Crystal  Symmetry  System  Method  Electron affinity (EA) [eV]
ordered Mg₀.₂Hg₀.₈S  R3m  (112̄0) slab, thickness t = 8.4 Å  DFT-PBE  4.7